DFT results

formula  system  method  remark  ΔBE(O 1s) relative to the O mean in the defect-free film [eV]
low-density a-InGaZnO₄ model with ρ = 4.75 g·cm⁻³  O atom (neighbours Zn at 1.94 Å (which has 3 O), Zn at 2.06 Å (3 O), In at 2.20 Å (5 O), In at 2.21 Å (5 O); 2.78 Å from the defect) at an O vacancy (charge +2; the missing O was bonded to 1 In and 3 Zn; nearest metals In at 2.0 Å, Zn at 2.0 Å, Zn at 2.3 Å, Zn at 3.1 Å and Zn at 3.2 Å)  HSE06 ΔSCF on r2SCAN geometries  not checked against measurements; a learned potential made the glass; without the cell's charged background, about 0.2 eV higher per unit of positive charge  0.50